Simulation summary

compound, symmetry, functional, result
tetragonal BaPdSn6 intermetallic, No. 123, r²SCAN, abs(CQ) for Pd 10.4 MHz; highest-frequency Pd NQR line 3.11 MHz
tetragonal calcium ruthenium phosphide (CaRu2P2), No. 139, r²SCAN, abs(CQ) for Ru 28.3 MHz; highest-frequency Ru NQR line 8.50 MHz; electric field gradient Vzz at P 3.67 ×10²¹ V/m²; quadrupole asymmetry parameter for phosphorus 0.00